Simulation summary

Formula	Symmetry	Functional	Result
NaRhF4	Cmmm, orthorhombic	the Bethe-Salpeter equation (on r2SCAN's bands)	exciton singlet–triplet splitting 765.9 meV; S1 exciton binding energy (BSE) 3.469 eV
ThNCl	P4/nmm	the Bethe-Salpeter equation (on r2SCAN's bands)	exciton singlet–triplet splitting 23.0 meV; S1 exciton binding energy (BSE) 0.315 eV
Cs2ScInBr6	Fm-3m	the Bethe-Salpeter equation (on r2SCAN's bands)	exciton singlet–triplet splitting 110.8 meV; S1 exciton binding energy (BSE) 0.475 eV
nitrosyl fluoride	P212121, orthorhombic	the Bethe-Salpeter equation (on r2SCAN's bands)	exciton singlet–triplet splitting 923.0 meV; S1 exciton binding energy (BSE) 5.010 eV; energy offset ΔE of the lowest optically bright exciton from the lowest singlet state 3020 meV
K2LiAlH3F3	R-3m, rhombohedral	the Bethe-Salpeter equation (on r2SCAN's bands)	exciton singlet–triplet splitting 336.0 meV; S1 exciton binding energy (BSE) 1.063 eV
NbCl4	C2/m	the Bethe-Salpeter equation (on r2SCAN's bands)	exciton singlet–triplet splitting 398.2 meV; S1 exciton binding energy (BSE) 1.406 eV
NH4Cl3	Pnma, orthorhombic	the Bethe-Salpeter equation (on r2SCAN's bands)	exciton singlet–triplet splitting 774.4 meV; S1 exciton binding energy (BSE) 2.692 eV; energy offset ΔE of the lowest optically bright exciton from the lowest singlet state 1766 meV; E(first non-dark singlet) − E(S1) 1733 meV
Zr2HS3Br3	Cm	the Bethe-Salpeter equation (on r2SCAN's bands)	exciton singlet–triplet splitting 110.9 meV; S1 exciton binding energy (BSE) 0.490 eV; energy offset ΔE of the lowest optically bright exciton from the lowest singlet state 203 meV
molybdenum dibromide dioxide	Cc, monoclinic	the Bethe-Salpeter equation (on r2SCAN's bands)	exciton singlet–triplet splitting 368.6 meV; S1 exciton binding energy (BSE) 0.512 eV